DFT results

RPBE//r2SCAN+rVV10 run on β-PbF2(111), reaction Pb(NH3)* + NH3(g) → Pb(NH3)2* at a top Pb atom (originally bonded to 7 F), 1.35 nm² cell (remark: not checked against measurements; a state may be metastable) finished: reaction energy of the ligand's uptake = 0.09 eV
RPBE//r2SCAN+rVV10 run on BaF2(111), reaction BaCl* + F* + SiCl4(g) → BaCl2* + SiFCl3(g) at a top Ba atom (originally bonded to 7 F), 1.48 nm² cell (remark: not checked against measurements) finished: reaction energy of the ligand's uptake = -0.50 eV